Task: estimate the DFT-PBEsol result for Mg_Ni in hexagonal Ni3In (1 out of 18) (remark: doubtful: the average over energy may be far from the value at the Fermi level itself, and can even change the other way).
Answer: DOS within ~0.4 eV of E_F 1.165 states/eV per atom

Task: estimate the WC result for TaVSi [P4/nmm].
Answer: DOS within ~0.4 eV of E_F 0.558 states/eV per atom

Task: estimate the DFT-HSE06 result for Zr4C3P [R-3m].
Answer: DOS within ~0.4 eV of E_F 0.135 states/eV per atom

Task: estimate the r²SCAN-L result for neutral Vac_Sc (site 2 of 3) in Sc5AuAl4 [P4/mmm] (40 atoms per supercell).
Answer: DOS within ~0.4 eV of E_F 0.638 states/eV per atom

Task: estimate the DFT-HSE06 result for TiMoCN [P63mc].
Answer: DOS within ~0.4 eV of E_F 0.231 states/eV per atom, near-E_F spin polarization -1.59 % and maximum spin magnetic moment on a single atom 0.560 Bohr magnetons

Q: What does DFT-r2SCAN give for CaLa3Te4 [P63/mmc]?
A: The DOS within ~0.4 eV of E_F is 0.584 states/eV per atom.

Task: estimate the r²SCAN+D3(BJ) result for neutral Nb_Te (site 2 of 3) in HfNbSeTe3 [Pm] (24 atoms per supercell).
Answer: DOS within ~0.4 eV of E_F 0.431 states/eV per atom

Q: What does mBEEF give for Ba4Mg2RhCu [P-6m2]?
A: The DOS within ~0.4 eV of E_F is 0.840 states/eV per atom.

Task: estimate the AM05 result for Ni_Pt in Cr3Si-type Nb3Pt (25% Ni doping) (remark: doubtful: the average over energy may be far from the value at the Fermi level itself, and can even change the other way).
Answer: DOS within ~0.4 eV of E_F 1.085 states/eV per atom

Q: What does DFT-HSE06 give for neutral N_i in ZrTiV2Si8 [P1] (36 atoms per supercell)?
A: The DOS within ~0.4 eV of E_F is 0.313 states/eV per atom.

Q: What does optB88-vdW give for Sn_Ti in L12 TiPt3 (25% Sn doping)?
A: The DOS within ~0.4 eV of E_F is 0.533 states/eV per atom.

Q: What does DFT-r2SCAN give for Y4Hf2AsP5 [C2/m]?
A: The DOS within ~0.4 eV of E_F is 0.245 states/eV per atom and the ΔE_mix vs. P-3m1 Y2HfP3 and P-3m1 Y2HfAs3 is -1.077 meV atom⁻¹.

Task: estimate the HISS result for Fe6AlGe [P-6m2].
Answer: DOS within ~0.4 eV of E_F 0.302 states/eV per atom, near-E_F spin polarization -24.06 % and maximum spin magnetic moment on a single atom 3.050 Bohr magnetons

Task: estimate the DFT-HSE06 result for F_C (site 2 of 2) in Ta4AlC3 MAX phase (4.17% F doping).
Answer: DOS within ~0.4 eV of E_F 0.251 states/eV per atom

Task: estimate the MGGAC result for Hf_Ta (next to 4 Ir and 4 Mo) in Ta4Mo3Ir [Pmmm] (12.5% Hf doping) (remark: doubtful: the average over energy may be far from the value at the Fermi level itself, and can even change the other way).
Answer: DOS within ~0.4 eV of E_F 0.557 states/eV per atom

Q: What does r²SCAN+SOC give for Y4SbBi3 [P2/c] (remark: doubtful)?
A: The DOS within ~0.4 eV of E_F is 0.136 states/eV per atom.